crystal  case  functional  remark  quadrupole coupling C_Q of ⁷¹Ga [MHz]  field-gradient asymmetry η
InGaZnO₄ in a low-density amorphous state at 5.24 g/cm³  Ga atom (bonded to 4 O at 1.86 to 1.93 Å), defect-free, melt-quenched sample 5  r2SCAN  such values missed their lab check; a learned potential made the glass  22.5  0.69